[transition-state theory on optB88-vdW//r2SCAN+rVV10] clean Ru(0001) surface, reaction Hf(NO3)4 → HfN4O12* (with its ring open) at a full inhibitor layer of acetylacetone (enol) (bound by Hacac → C5H7O2* + ½ H2; 2.5 per nm²), 1.57 nm² cell, gas at 10 Pa (remark: not checked against measurements; from a constrained structure, not a true saddle; the adsorbed precursor is ionized, so this holds only at about one per cell; the inhibitors move aside, over an unknown barrier; the rate leaves out the wait in a deeper state, so may be far too fast; the top may be a constrained point on the way into the layer; with estimated vibrations): Arrhenius activation energy of the reaction from the adsorbed state (250 °C) = 0.86 eV, log10 of the rate constant of the reaction from the adsorbed state in s⁻¹ (250 °C) = 3.8
[r2SCAN+rVV10//rev-vdW-DF2] AlH3I* → AlH3* + I* on the Al-terminated Al3Ta(110) surface (remark: the same calculation in rev-vdW-DF2 missed its lab check): activation barrier from the adsorbed reactant = 0.16 eV
[PW6B95-D3(BJ)//ωB97X-D3(BJ)] gas-phase protolysis Pt(MeCp)(CH3)3 + HCOOH → Pt(HCOO)(MeCp)(CH3)2 + CH4 (remark: the same calculation in ωB97M-V missed its lab check on transition metals' reaction enthalpies): reaction enthalpy at 298 K = -34.5 kJ/mol
[B3LYP-D4/C-PCM] the intermediate in the aqueous cleavage of the Si-Ge bond of Si(SiH3)2(OH)-GeH3 (a cluster model of SiGe) by OH⁻, 3 further explicit waters, etchant at 1 mol/L, direct path with no adduct; at this point: with the bond broken and a new group on the center: Si-Ge distance (bond to the leaving group) = 4.226 Å
[r2SCAN-D4//ωB97X-D3(BJ)] gas-phase DEA process e⁻ + Co(OAc) → Co + OAc⁻ (remark: not checked against measurements): thermochemical threshold energy at 0 K = 0.66 eV
[ωB97M-V/SMD//B3LYP-D4] transition state in the aqueous cleavage of the Ge-Ge bond of GeH3-GeH3 (a cluster model of germanium) by HF, 3 further explicit waters, etchant at 1 mol/L, direct path with no adduct; at this point: Ge-F forms, Ge-Ge breaks and 4 H transfers: Ge-Ge Wiberg bond order (bond to the leaving group) = 0.09, intrinsic atomic orbital charge on the central Ge = 0.83 e, intrinsic atomic orbital charge on the leaving Ge = -0.23 e, Ge-F Wiberg bond order (forming bond) = 0.54
[r2SCAN ΔSCF] a-InGaZnO4 cooled at a rate of 3 × 10¹² K/s, metal atom (of those within 4 Å) whose 1s level changes most at interstitial H (charge +1) (remark: not checked against measurements; a learned potential made the glass; most sites include a lasting rearrangement of the glass): scatter (1σ) of the core-level Zn 2p binding-energy shift (over 6 sites where that is Zn) = 0.36 eV
[ωB97M-V//ωB97X-D3(BJ)] the gas-phase dissociation RhH2F⁺ (rearranged) → RhH2 + F⁺ (remark: not checked against measurements; a ground state's spin is unsure): dissociation energy at 0 K = 11.77 eV
[LAK on r2SCAN geometries] amorphous oxide with a metal composition of In:Ga:Zn = 1:1:4, O atom (neighbours Ga at 1.89 Å (which has 4 O), Zn at 1.99 Å (4 O), Zn at 2.02 Å (4 O), In at 2.34 Å (5 O); 2.91 Å from the defect) at an O vacancy (charge +1; the missing O was bonded to 1 In, 1 Ga and 1 Zn; nearest metals In at 1.9 Å, Zn at 2.2 Å, Ga at 2.8 Å, Zn at 3.1 Å and Zn at 3.3 Å) (remark: not checked against measurements; a learned potential made the glass; it may ionize in a larger cell; this form is never the stable one in HSE06): isotropic ¹⁷O hyperfine coupling = -109 MHz, principal ¹⁷O hyperfine value (smallest in size) = -103 MHz, principal ¹⁷O hyperfine value (middle in size) = -103 MHz, principal ¹⁷O hyperfine value (largest in size) = -122 MHz
[ωB97X-D3(BJ)] gaseous LaOBr, name: bromooxolanthanum: Hirshfeld charge on the La atom = 0.97 e, Hirshfeld charge on the O atom = -0.60 e, Hirshfeld charge on the Br atom = -0.37 e
[DD-RSH-CAM] ordered Ge0.25Si0.75 (space group P-4m2), niobium substitutional on germanium, an ordered alloy (remark: this method missed its lab check on levels): zero phonon line (hole capture at charge -1) = 0.52 eV, relaxation energy (hole capture at charge -1) = 0.05 eV, emission peak if radiative (hole capture at charge -1) = 0.47 eV, emission width at 300 K (hole capture at charge -1) = 0.12 eV
[r2SCAN-D4//ωB97X-D3(BJ)] gaseous Mn(OH), name: hydroxomanganese (remark: not checked against measurements): vertical ionization energy = 7.71 eV, adiabatic ionization energy = 7.56 eV, vertical electron affinity = 0.67 eV, adiabatic electron affinity = 0.74 eV, anion vertical detachment energy = 0.82 eV
[HSE06-D3//r2SCAN+rVV10] NMe3 adsorbed on fluorinated monoclinic HfO2(-111), with 18.3 F per nm², coverage 0.76 per nm², intact (remark: not checked against measurements; the surface is metastable, as it has a lower form; a bond of the surface opens): adsorption energy (negative if bound) = -1.15 eV
[r2SCAN+rVV10//rev-vdW-DF2] AlH2(dmap) adsorbed on Al/Ni-terminated NiAl(110), dmap: 1-dimethylamino-2-propoxide (remark: the same calculation in rev-vdW-DF2 missed its lab check): adsorption energy (negative if bound) = -2.51 eV, formation energy (against Al(s), CH4(g), H2O(g), NH3(g) and H2(g)) = 1.78 eV
[optB88-vdW//rev-vdW-DF2] the reaction BO* → B* + O* on W(110) (remark: not checked against measurements): reaction energy (each species adsorbed separately) = -0.40 eV
[r2SCAN+rVV10] freestanding rutile-type TiO2 (P42/mnm) nanosheet with (110) faces and a thickness of 4 cation layers, at -2% biaxial strain, bare (remark: not checked against measurements): mean bond length in cation layer 1 (counted from the surface, mean of both faces) = 1.899 Å, mean bond length in cation layer 2 (counted from the surface, mean of both faces) = 1.916 Å
[r2SCAN + T-matrix and Boltzmann transport] wurtzite gallium nitride, iridium substitutional on gallium, charge +2, no free-carrier scattering, 1e20 defects/cm³, averaged over directions (remark: this method missed its lab check on dopants that give free carriers): lattice thermal conductivity at 300 K (with only the defect's mass change) = 111 W/(m K)
[r2SCAN+rVV10] a-Hf2Si2O5N2, reaction Hf-O + H2O → Hf-OH + H-O of one molecule with one Hf-O bond, at one 2.21 Å bond picked for a low transition state, with the attacked Hf bonded to 6 O, and the leaving O to 3 Hf at angles of 99° and 137° to the bond, with the molecule beside it, before it reacts (remark: a learned potential made the glass; other bonds change too): distance from the attacked Hf to the leaving O = 2.18 Å, distance from the attacked Hf to the molecule's O = 2.46 Å, distance from the molecule's O to the transferred H = 1.03 Å, distance from the leaving O to the transferred H = 2.64 Å
[ωB97M-V/C-PCM//B3LYP-D4] aqueous cleavage of the Si-O bond of Si(C2H5)(OH)2-OSiH3 (a cluster model of a low-k film or a silane's monolayer) by water, 3 further explicit waters, in pure water, associative path (remark: this method missed its lab check): Gibbs energy of the reactant complex relative to the separated reactants (25 °C) = 13.3 kJ/mol, Gibbs energy of the intermediate relative to the separated reactants (adduct, 25 °C) = 116.7 kJ/mol, Gibbs energy of the product complex relative to the separated reactants (25 °C) = 32.3 kJ/mol
[r2SCAN meta-GGA] diamond cubic silicon, complex formed by nitrogen at a substitutional site and sulfur at a substitutional site, charge +1, C3v symmetry, atom: the defect's N, with 3 Si as neighbours: on-site force constant (stiffest axis, with all other atoms held) = 19.6 eV/Å², on-site force constant (middle axis, with all other atoms held) = 19.2 eV/Å², on-site force constant (softest axis, with all other atoms held) = 6.29 eV/Å²
[HSE06 on r2SCAN geometries] amorphous oxide with a metal composition of In:Ga:Zn = 2:3:1, O atom (bonded to 2 Ga and 1 Zn; to 1 In, 1 Ga and 1 Zn without the defect; 3.64 Å from the defect) at an O vacancy (charge 0; the missing O was bonded to 1 In and 3 Ga; nearest metals In at 1.8 Å, Ga at 2.0 Å, Ga at 2.3 Å, Ga at 2.3 Å and Zn at 3.5 Å) (remark: such values missed their lab check; a learned potential made the glass): quadrupole coupling C_Q of ¹⁷O = 5.17 MHz
[RPBE//rev-vdW-DF2] the reaction CF3C(O)CC(CF3)O* → CF2C(O)CC(CF3)O* + F* on Cu(111): activation barrier from the adsorbed reactant = 1.16 eV
[r2SCAN ΔSCF on r2SCAN+rVV10 geometries] silanol-terminated SiO2 (α-cristobalite, (101) face) with 4.9 single ≡Si–OH sites per nm², O atom (in ClH2HfO2; bonded to H and Hf; one of 2 alike) of the adsorbed product of the step O-HfCl2(OH)* + H2O → O-HfCl(OH)2* + HCl (earlier: HfCl4 binds at O-H and loses Cl as HCl, then H2O replaces the grafted group's Cl with OH, releasing HCl), coverage 0.61 per nm² (remark: its lab check passed, but had no case like this; the product may have lower forms): core-level O 1s binding energy (from the vacuum level of the adsorbate-free surface, calibrated to one measured line) = 537.93 eV, core-level O 1s binding-energy shift (relative to the substrate's own line) = -0.04 eV, initial-state part of the O 1s shift (relative to the substrate's own line) = -0.10 eV, final-state (screening) part of the O 1s shift (relative to the substrate's own line) = 0.06 eV
[B2GP-PLYP-D3(BJ)//ωB97X-D3(BJ)] gas-phase dissociative electron attachment e⁻ + Mo(NtBu)(NH2)2 → Mo(NH2)2⁻ + NtBu (remark: not checked against measurements; a ground state's spin is unsure; spin-contaminated): thermochemical threshold energy at 0 K = 4.57 eV
[RPBE] the Si adatom on Ca-terminated CrB-type CaSi(110), ideal cut, lowest-energy termination (remark: the same calculation in r2SCAN missed its lab check on pure metals' adatoms; its lowest form is Si vacancy plus 2 × Si adatom; uses lower magnetic states in which it wasn't relaxed; this ideal face wouldn't be stable in equilibrium): migration barrier (along [001]) = 0.78 eV, saddle-point energy relative to the unreconstructed defect (along [001]) = 0.68 eV
[GGA-PBEsol] diamond (carbon), gold diffusing interstitially, path: the lowest for long-range travel, charge +1 (remark: the same calculation in r2SCAN missed its lab check): lowest principal value of the saddle's elastic dipole less the ground state's orientation average (positive if it expands the crystal) = -27.8 eV, middle principal value of the saddle's elastic dipole less the ground state's orientation average (positive if it expands the crystal) = 10.9 eV, highest principal value of the saddle's elastic dipole less the ground state's orientation average (positive if it expands the crystal) = 22.5 eV
[r2SCAN with half a core hole] amorphous In2O3, O atom (neighbours In at 2.06 Å (which has 5 O), In at 2.26 Å (6 O), In at 2.33 Å (6 O), In at 2.37 Å (6 O)), defect-free, quenched sample 3, 1 eV broadening, energy scale calibrated to ZnO's measured peak (remark: not checked against measurements; a learned potential made the glass): peak cross-section of the O K-edge absorption (1st of 3 peaks) = 1.18 Mb, peak cross-section of the O K-edge absorption (2nd of 3 peaks) = 1.01 Mb, peak cross-section of the O K-edge absorption (3rd of 3 peaks) = 0.41 Mb
[rev-vdW-DF2] NMe3 adsorbed on bare TiN(100), coverage 0.86 per nm², intact (remark: the same calculation in r2SCAN+rVV10 missed its lab check): adsorption energy (negative if bound) = -0.97 eV
[DD-r2SCAN] ordered Hf0.5Zr0.5O2 (space group Pc), tungsten substitutional on hafnium, net spin 1 μB at charge -5 and 0 μB at charge -6 (remark: one charge is never the lowest (negative U); the same atoms are lower as another defect; a lower electronic state was found; an unsure charge correction; the host also self-traps holes; such values missed their lab check): vertical emission energy if radiative (hole capture at charge -6) = 4.92 eV
[CCSD(T)//ωB97X-D3(BJ)] gas-phase dissociation AlH2(SiMe3) → AlH(SiMe3) + H (remark: not checked against measurements): bond dissociation energy at 0 K = 3.49 eV
[HSE06 hybrid DFT] F_S defect in a free-standing 2H-WS2 monolayer: highest stable charge = 1 e, lowest stable charge = -1 e
[RPBE ΔSCF on r2SCAN+rVV10 geometries] clean Co(0001) surface, Cl atom (bonded to 3 Co of the surface) of the adsorbed product of the step MoOCl4 → MoOCl3* + Cl*, coverage 1.19 per nm² (remark: its lab check passed, but had no case like this; the product may have lower forms): core-level Cl 2p3/2 binding energy (from the Fermi level, calibrated to one measured line) = 198.63 eV